Computed values

With r2SCAN+rVV10, we obtain for Sn3SbAs (P3m1, no. 156) a computed electronic band gap of 0.00 eV.

Calculations on Zr5B3 (R-3m, no. 166) with r2SCAN yield a formation energy of -0.39 eV atom⁻¹.

Calculations on Fe2ZnGeN4 (P222_1, no. 17) with r2SCAN yield a volume per atom of 11.2 Å^3/atom.

With r2SCAN, we obtain for Na2Ca6Mg3MnIr4O24 (P-1) a magnetic moment of 0.07 μB per atom.